Computed values

formula & functional & bulk modulus [GPa] & experiment \\
\hline
alpha-vanadia & r2SCAN+rVV10 & 79 & bulk modulus = 50 GPa \\